DFT results

At the r2SCAN+rVV10 level, I41/amd YSi2(001) on Pnma SrHfO3(010) shows a minimum distance across the interface d_min of 1.79 Å and a potential step due to the interface dipole of 1.43 eV.